Computed values

YLuSc2O6 in #164 / r2SCAN / formation enthalpy: -3.9 eV per atom
LuGa2Al4P7 in #44 / r2SCAN / formation enthalpy: -0.7 eV per atom
TiZr3Co4 in Pmmm / PBEsol / formation enthalpy: -0.3 eV per atom
ZnScAlTe4 in #82 / r2SCAN / formation enthalpy: -0.8 eV per atom
Pd12In2AlGa in I4/mmm / PBEsol / formation enthalpy: -0.5 eV per atom
MoIrCuAl5 in P3m1 / PET-OMat-S (machine-learned potential) / formation enthalpy: -0.3 eV per atom
HfSc5Ru8In2 in #10 / N12 (remark: doubtful: the cell isn't fully relaxed) / formation enthalpy: -0.4 eV per atom
Ba2Cu6In in #164 / PBEsol / formation enthalpy: 0.1 eV per atom
Pb4MgS2Se3 in #166 / BEEF-vdW (remark: doubtful: it includes the strain energy of another functional's geometry) / formation enthalpy: -0.7 eV per atom
RhCo3Ag3Pt in #115 / BEEF-vdW (remark: doubtful: it includes the strain energy of another functional's geometry) / formation enthalpy: 0.3 eV per atom
YNbSe4 in I41/a / HSE06 / formation enthalpy: -1.2 eV per atom
AgAl2S3I in #8 / PBEsol / formation enthalpy: -0.8 eV per atom
MnFe2B4 in #71 / LDA (remark: doubtful) / formation enthalpy: -0.4 eV per atom
C18H4Cl4N4S4 in #2 / rVV10 / formation enthalpy: 0.0 eV per atom
Sc4RhCo2Cd in #166 / PBEsol / formation enthalpy: -0.4 eV per atom
Ca2MgSe3 in #71 / r2SCAN / formation enthalpy: -2.0 eV per atom
BaPbSn2O6 in #123 / PBEsol / formation enthalpy: -1.9 eV per atom
CsLaIn2Cl6 in #146 / HSE06 / formation enthalpy: -1.8 eV per atom
La3RhZn3Sn2 in P-62m / r2SCAN / formation enthalpy: -0.7 eV per atom
TaAg3 in Fm-3m / PBEsol / formation enthalpy: 0.4 eV per atom
ordered MgBe2Se1.5Te1.5 in #156 / HSE06 / formation enthalpy: -0.8 eV per atom
c-Zr3N4 in I-43d / SevenNet-l3i5 (machine-learned potential) / formation enthalpy: -1.5 eV per atom
Fe7Mn3 in #156 / LDA (remark: doubtful: it includes the strain energy of another functional's geometry) / formation enthalpy: -0.2 eV per atom
Lu2BiO2 in #139 / PBEsol / formation enthalpy: -2.7 eV per atom
Al2PN in #38 / r2SCAN (remark: doubtful: it includes the strain energy of another functional's geometry) / formation enthalpy: -0.6 eV per atom
TaW7 in #71 / GAM / formation enthalpy: 0.0 eV per atom
IrPt3Cu2Al3 in #25 / HSE06 (remark: doubtful: it includes the strain energy of another functional's geometry) / formation enthalpy: -0.3 eV per atom
TiNi3Al5 in #44 / PBEsol / formation enthalpy: -0.4 eV per atom
CClN in Imm2 / LDA / formation enthalpy: 0.3 eV per atom
Mo3WSe8 in P-6m2 / rMS-RPBEl (remark: doubtful: it includes the strain energy of another functional's geometry) / formation enthalpy: -0.5 eV per atom
CrBrI2 in #63 / HSE06 (remark: not the ground state; doubtful: it includes the strain energy of another functional's geometry) / formation enthalpy: -0.9 eV per atom
Ge2CdBi2 in #139 / HSE06 / formation enthalpy: 0.3 eV per atom